Simulation summary

| Crystal | Space group | Case | Method | Remark | Result |
|---|---|---|---|---|---|
| (100) ordered Ga0.2Al0.8N surface | I-4, tetragonal | 13.9 Å thin film | DFT (PBEsol) | - | electron affinity 4.95 eV |
| V2ZnN | R-3m, rhombohedral | - | DFT (PBEsol) | - | calculated band gap 0.00 eV |
| Ca3Ni2Ga3 | P-1, triclinic | - | r2SCAN meta-GGA | - | density of states within about 0.4 eV of the Fermi level 0.481 states/eV per atom |
| ordered InP0.75As0.25 | - | slab cut parallel to the (11-20) plane, approx. thickness: 10 Å, orientation: {110} (parent cubic basis), substitution: Sb for outermost As | BEEF-vdW | - | electron affinity 4.24 eV |
| (110) Sc3CP surface | Cmcm, orthorhombic | 6.6 Å thin film | HSE03 | - | work function 3.39 eV |
| 5H-CaAlSi | - | titanium on the calcium site (site 3 of 3), substituted fraction x = 1/15 | r2SCAN meta-GGA | - | substitution energy 1.45 eV |
| CeRh2Ge2 | I4/mmm | (100) surface, 6.2 Å film | LDA+SOC | - | work function 4.20 eV |
| CaMg5Ga2 | Immm | Si substituting for Ga, 1 in 6 | HSE06 hybrid DFT | - | density of states within about 0.4 eV of the Fermi level 0.306 states/eV per atom |
| Ti5Sb3 | - | slab cut parallel to the (101) plane, thickness ~7 Å, Zr replacing the outermost Ti atoms | HSE06 hybrid DFT | - | density of states within about 0.2 eV of the Fermi level 0.493 states/eV per atom |
| CdAl2SnO6 | R3 | In substituting for Cd, 1 in 7 | DFT (PBEsol) | - | calculated widest gap near the Fermi level 2.043 eV; calculated gap between filled and empty levels 0.000 eV |
| (100) Fe4Co4Ni5 surface | I4/m, tetragonal | 8.9 Å thin film | DFT (PBEsol) | - | net moment 1.65 μB per atom |
| Al2SnI6 | R3, rhombohedral | - | HSE06+D3 | - | lattice constant a 7.456 Å; lattice constant c 24.28 Å; density 3.980 g/cm³; mean distance to the nearest neighbour 2.644 Å; mean distance from I to its nearest neighbour 2.598 Å |
| ordered Sb2S1.5Se1.5 | Pmc2_1, orthorhombic | 2D slab, 1-layer | DFT-LDA | doubtful | ionization potential 5.63 eV |
| ordered TaW0.5Mo0.5S4 | P-6m2, hexagonal | niobium on the tungsten site, substituted fraction x = 1/4 | HSE06+D3(BJ) | doubtful: it includes the strain energy of another functional's geometry | substitution energy -0.88 eV |
| ordered PbS0.2Se0.6Te0.2 | Cm, monoclinic | neutral selenium vacancy defect (site 1 of 3), 30-atom simulation cell | rev-vdW-DF2+SOC | - | calculated gap between filled and empty levels 0.139 eV |
| (110) YSc2In2N5 surface | I4/mmm, tetragonal | 9.3 Å thin film | DFT (PBEsol) | - | surface energy 0.96 J/m² |